{"formula": "monoclinic O2Zr", "sg": "P21/c", "case": "Os(Zr) defect, charge +3, spin 1/2, about C1 symmetry, nucleus: Zr with 7 O at 2.04 to 2.30 Å, 3.48 Å from the atom with the most spin", "xc": "HSE06", "remark": "hardly checked against measurements for such a metal; the isotropic part is numerically unsure by about 3 MHz; the isotropic part lacks core polarization", "⁹¹Zr isotropic hyperfine coupling constant [MHz]": -12.0}